DFT results

PBEsol+DMFT run on rhombohedral AlZnCoBa (#160) finished: largest paramagnetic-state d-shell local moment at long times = 0.264 μ_B, largest unscreened (instantaneous) d-shell local moment = 1.351 μ_B, quasiparticle mass enhancement = 1.327
PBEsol+DMFT run on monoclinic Cu5Fe3 (#10) finished: largest paramagnetic-state d-shell local moment at long times = 2.290 μ_B, largest unscreened (instantaneous) d-shell local moment = 2.564 μ_B
PBEsol+DMFT run on Ti3Si (Fm-3m) finished: largest paramagnetic-state d-shell local moment at long times = 0.698 μ_B, largest unscreened (instantaneous) d-shell local moment = 1.738 μ_B, quasiparticle mass enhancement = 1.520
PBEsol+DMFT run on Ti2Se (P63/mmc) finished: largest paramagnetic-state d-shell local moment at long times = 0.137 μ_B, largest unscreened (instantaneous) d-shell local moment = 1.632 μ_B, quasiparticle mass enhancement = 1.219
PBEsol+DMFT run on Rb3NiH6 (Fm-3m) finished: largest paramagnetic-state d-shell local moment at long times = 0.143 μ_B, largest unscreened (instantaneous) d-shell local moment = 1.015 μ_B, quasiparticle mass enhancement = 1.120
PBEsol+DMFT run on Sc6RuTe2 (P-62m) finished: largest paramagnetic-state d-shell local moment at long times = 0.079 μ_B, largest unscreened (instantaneous) d-shell local moment = 1.479 μ_B, quasiparticle mass enhancement = 1.011
PBEsol+DMFT run on orthorhombic Ag2Mo (#71) finished: largest paramagnetic-state d-shell local moment at long times = 0.941 μ_B, largest unscreened (instantaneous) d-shell local moment = 2.071 μ_B, quasiparticle mass enhancement = 1.796
PBEsol+DMFT run on cubic Rh7Nb (#225) finished: largest paramagnetic-state d-shell local moment at long times = 0.130 μ_B, largest unscreened (instantaneous) d-shell local moment = 1.701 μ_B, quasiparticle mass enhancement = 1.191
PBEsol+DMFT run on tetragonal Al3Co2Mn (#123) finished: largest paramagnetic-state d-shell local moment at long times = 1.983 μ_B, largest unscreened (instantaneous) d-shell local moment = 2.579 μ_B
PBEsol+DMFT run on rhombohedral CrCuTe2 (#166), at 6 GPa finished: largest paramagnetic-state d-shell local moment at long times = 2.750 μ_B, largest unscreened (instantaneous) d-shell local moment = 3.089 μ_B
PBEsol+DMFT run on Ti4CO2N (P4/mmm) finished: largest paramagnetic-state d-shell local moment at long times = 0.272 μ_B, largest unscreened (instantaneous) d-shell local moment = 1.552 μ_B, quasiparticle mass enhancement = 1.294
PBEsol+DMFT run on Nb3ReS6Se2 (Imm2) finished: largest paramagnetic-state d-shell local moment at long times = 0.232 μ_B, largest unscreened (instantaneous) d-shell local moment = 1.703 μ_B, quasiparticle mass enhancement = 1.145
PBEsol+DMFT run on rhombohedral NiCuO2 (#166) finished: largest paramagnetic-state d-shell local moment at long times = 1.401 μ_B, largest unscreened (instantaneous) d-shell local moment = 1.671 μ_B, quasiparticle mass enhancement = 3.789
PBEsol+DMFT run on orthorhombic Rh3Sr4P (#25) finished: largest paramagnetic-state d-shell local moment at long times = 0.123 μ_B, largest unscreened (instantaneous) d-shell local moment = 1.095 μ_B, quasiparticle mass enhancement = 1.136
PBEsol+DMFT run on NbVS5 (P4/nmm) finished: largest paramagnetic-state d-shell local moment at long times = 0.106 μ_B, largest unscreened (instantaneous) d-shell local moment = 1.740 μ_B, quasiparticle mass enhancement = 1.094
PBEsol+DMFT run on Hf3Mo2C3N2 (I4/mmm) finished: largest paramagnetic-state d-shell local moment at long times = 0.123 μ_B, largest unscreened (instantaneous) d-shell local moment = 1.745 μ_B, quasiparticle mass enhancement = 1.095
PBEsol+DMFT run on monoclinic Al5NiCo2Ir2 (#12) finished: largest paramagnetic-state d-shell local moment at long times = 0.321 μ_B, largest unscreened (instantaneous) d-shell local moment = 1.357 μ_B, quasiparticle mass enhancement = 1.432
PBEsol+DMFT run on tetragonal Pd9MoTa2 (#123) finished: largest paramagnetic-state d-shell local moment at long times = 3.321 μ_B, largest unscreened (instantaneous) d-shell local moment = 3.562 μ_B
PBEsol+DMFT run on cubic ordered Ta0.5Nb0.5W0.5Mo0.5 (#216), +0.75% uniaxial strain along [001] finished: largest paramagnetic-state d-shell local moment at long times = 0.086 μ_B, largest unscreened (instantaneous) d-shell local moment = 1.739 μ_B, quasiparticle mass enhancement = 1.047
PBEsol+DMFT run on bilayer nickelate La-326, +1.2% biaxial strain in the (001) plane finished: largest paramagnetic-state d-shell local moment at long times = 1.438 μ_B, largest unscreened (instantaneous) d-shell local moment = 1.628 μ_B
PBEsol+DMFT run on Pt4NiCu3 (P4/mmm), +1.5% uniaxial strain along [100] finished: largest paramagnetic-state d-shell local moment at long times = 0.434 μ_B, largest unscreened (instantaneous) d-shell local moment = 1.084 μ_B, quasiparticle mass enhancement = 1.335
PBEsol+DMFT run on tetragonal Co2RhSc3 (#139), at 3 GPa finished: largest paramagnetic-state d-shell local moment at long times = 0.252 μ_B, largest unscreened (instantaneous) d-shell local moment = 1.429 μ_B, quasiparticle mass enhancement = 1.427
PBEsol+DMFT run on HfFeCd4 (F-43m) (remark: not the ground state) finished: largest paramagnetic-state d-shell local moment at long times = 1.560 μ_B, largest unscreened (instantaneous) d-shell local moment = 2.292 μ_B
PBEsol+DMFT run on FeNi8Cu2 (C2/m) finished: largest paramagnetic-state d-shell local moment at long times = 2.475 μ_B, largest unscreened (instantaneous) d-shell local moment = 2.719 μ_B